DFT results

When an H atom (of a hydroxyl; nearest O at 0.988 and 1.91 Å; its O has Zn at 2.01 Å (which has 4 O), Zn at 2.10 Å (4 O), Zn at 2.19 Å (4 O)) at interstitial H (charge -1; as a hydroxyl; nearest metals Zn at 2.4 Å, Zn at 2.5 Å, Zn at 2.6 Å, In at 3.1 Å and Ga at 3.3 Å) in low-density a-InGaZnO₄ (ρ = 5.24 g/cm³) is calculated with LAK on r²SCAN geometries (remark: such values missed their lab check, which had only other elements; a learned potential made the glass; metals trap two of the electrons, and in HSE06 such forms are almost never as stable as charge +1; includes a lasting rearrangement of the glass), the quadrupole coupling C_Q of ²H is 0.229 MHz and the field-gradient asymmetry η is 0.06.